Simulation summary

orthorhombic yttrium nickelate perovskite, (100) surface plane, 11.0 Å thin film; PBEsol (remark: doubtful); work function Φ 5.56 eV
PdTi2N [R-3m]; MACE-MPA-0 (machine-learned potential); volume 12.9 Å³/atom